Calculated properties

GAM predicts that chloranil (C6Cl4O2) ((001) plane strained biaxially by -0.75%) (remark: doubtful) has a hole effective mass (harmonic mean over directions) of 3.048 m_0.

PBEsol predicts that CsRbBa2P2 (space group P-4m2) has a bulk modulus B of 23 GPa.

SevenNet-0 (machine-learned potential) gives cubic ScMnPd4 (space group F-43m, cubic) (remark: without LO-TO splitting) a maximum zone-center phonon frequency (no LO-TO splitting) of 321 cm-1.

r2SCAN predicts that rhombohedral ordered Cd0.625Hg0.375Se0.75Te0.25 (space group R3m, rhombohedral) (uniaxially strained by -1.5% along [1-100]) has an atomic volume of 30.5 A^3/atom.

TASK gives trigonal ordered W0.5Mo0.5Se0.25Te1.75 (space group P3m1, trigonal) (uniaxially strained by +2% along [1-100]) an electron band mass of 0.68 m_0.

HSEsol gives hexagonal ScAuSn (space group P-6m2, hexagonal) (remark: doubtful: it includes the strain energy of another functional's geometry) an energy per atom referenced to the P-62m structure of 9.78 meV per atom.

MACE-MPA-0 (machine-learned potential) predicts that B2 MgY (space group Pm-3m) has a bulk modulus B of 43 GPa. Experiment gives it a bulk modulus of 42 GPa (Voigt average from measured stiffnesses).

PBEsol predicts that YSc3InN5 (space group Imm2) has a hole effective mass (harmonic mean over directions) of 0.450 m_0 and a median photon energy of the optical transitions of 4.417 eV.

PBEsol gives rhombohedral NiRhF6 (space group R-3, rhombohedral) an atomic volume of 11.7 A^3/atom.

r2SCAN gives orthorhombic YHfNO2 (space group I212121, orthorhombic) an electron band mass of 0.57 m_0.

MACE-MPA-0 (machine-learned potential) gives monoclinic Sc2Ga2SnO8 (space group C2/m, monoclinic) a formation energy from the elements of -2.52 eV atom⁻¹.

WC predicts that cubic RuPt3 (space group Pm-3m, cubic) has a bulk modulus B of 306 GPa.

LDA predicts that tetragonal Sc2Ti2BiSb (space group I4mm, tetragonal) has a formation energy from the elements of -0.62 eV atom⁻¹.

HSE06 gives cubic SrPbGe2O6 (space group Fm-3m, cubic) (uniaxially strained by +0.75% along [111]) a calculated E_gap of 1.20 eV.

evGW0@r2SCAN predicts that monoclinic ordered Y2Ga0.5In0.5N3 (space group C2/m, monoclinic) has a calculated Eg (direct) of 2.242 eV.

LDA gives triclinic C7H7BrN2S (space group P-1, triclinic) (under 2 GPa pressure) a hole effective mass (harmonic mean over directions) of 2.629 m_0.

HSE06 gives monoclinic SbAs3Te6 (space group P21/m, monoclinic) ((001) plane strained biaxially by +1.2%) a longest Te–X distance (X = first-shell neighbor) of 3.472 Å and an out-of-plane strain normal to (001) of -1.787 %.

r2SCAN gives orthorhombic K2BaIrO5 (space group Immm, orthorhombic) ((001) plane strained biaxially by -0.5%) an atomic volume of 15.8 A^3/atom.

r2SCAN predicts that tetragonal GdPdSn2 (space group P4/nmm, tetragonal) has a magnetization M of 1.80 μ_B/atom.

HSE06 gives monoclinic MgNi2O3 (space group C2/c, monoclinic) (remark: not the ground state) a magnetization M of 0.67 μ_B/atom.

HSE06 predicts that tetragonal Y2Co5As2 (space group P4/mmm, tetragonal) (cell parameters taken from Y2Co5P2) has a magnetization M of 0.58 μ_B/atom.

PET-MAD-S 1.6 (machine-learned potential) predicts that Mg3Cd2HgTe6 (space group Cm) has an atomic volume of 34.6 A^3/atom.

PET-OMat-S (machine-learned potential) gives orthorhombic ordered Ba0.25Ca0.75S (space group Cmmm, orthorhombic) (P-1 ordering) a formation energy from the elements of -2.08 eV atom⁻¹.

PBEsol gives rhombohedral Fe3Cu4 (space group R3, rhombohedral) ((10-10) plane strained biaxially by +1.5%) (remark: doubtful) a ΔE vs. the undeformed cell of 4.847 meV per atom.

HSE06+D3(BJ) predicts that CS2 (space group P-3m1) has a calculated E_gap of 0.00 eV.

PET-MAD-S 1.6 (machine-learned potential) gives monoclinic BaAgF6 (space group C2/m, monoclinic) a formation energy from the elements of -2.25 eV atom⁻¹.

PBEsol gives orthorhombic CoPd5 (space group Cmmm, orthorhombic) a density of states within about 0.2 eV of the Fermi energy of 1.420 states/eV per atom, a spin polarisation near the Fermi level of -53.93 %, a maximum local spin moment of 2.109 Bohr magnetons, a magnetocrystalline anisotropy energy (MAE, easy axis positive) of -0.024 meV per atom, a magnetocrystalline anisotropy energy per unit volume (positive values favor an easy axis) of -0.271 MJ/m³ and an orbital moment m_orb of the most strongly magnetic element of 0.122 Bohr magnetons.

BEEF-vdW gives orthorhombic CoGaGe (space group Pnma, orthorhombic) ((001) plane strained biaxially by -0.75%) an atomic volume of 15.2 A^3/atom.

HSE06 predicts that rhombohedral Mg2RhAl3 (space group R-3m, rhombohedral) has a calculated E_gap of 0.00 eV.

SCAN predicts that tetragonal Cr3Al4 (space group I4/mmm, tetragonal) has a density of states within about 0.2 eV of the Fermi energy of 0.331 states/eV per atom, a spin polarisation near the Fermi level of -20.83 % and a maximum local spin moment of 2.251 Bohr magnetons.

BEEF-vdW predicts that Pd3Ge (space group Pmmn) has a density of states within about 0.4 eV of the Fermi energy of 0.463 states/eV per atom.

HSE06 gives monoclinic CaVO2 (space group C2/m, monoclinic) a magnetization M of 0.00 μ_B/atom.